Calculated properties

Crystal & Functional & Remark & Result \\
\hline
one Cs atom on free-standing monolayer h-BN with a 21.8° tilt boundary of pentagons and heptagons, with N-N bonds & RPBE on r²SCAN+rVV10 geometries & not checked against measurements & barrier to cross the sheet from its most stable binding site 9.02 eV \\
one B atom + pristine 1L-WSe$_2$ (1H phase, no substrate) & rev-vdW-DF2 on r²SCAN+rVV10 geometries & r2SCAN+rVV10 missed the one such barrier measured; bonds of the sheet break open; a lower site may be missing; the top is no saddle, but the path's highest minimum; only between two bound sites, not for getting free; partly strain, at r2SCAN+rVV10's lattice constant & energy barrier for crossing the sheet from the most stable site 1.18 eV \\
V adatom on free-standing 1L 1H-MoTe$_2$ with one top-face Te atom exchanged for O & rev-vdW-DF2 on r²SCAN+rVV10 geometries & not checked against measurements & barrier to cross the sheet from its most stable binding site 2.67 eV \\
one Nb atom on substrate-free monolayer 1H-MoSe$_2$ with an isolated O_Se point defect in the top Se sublayer & RPBE on r²SCAN+rVV10 geometries & not checked against measurements; the highest hop lies on one face, not in the crossing; assumes that the spin changes freely; at its deepest site the atom has taken the place of one Mo, which it pushed off; a lower state that displaces an atom of the sheet isn't counted & barrier to cross the sheet from its most stable binding site 1.72 eV \\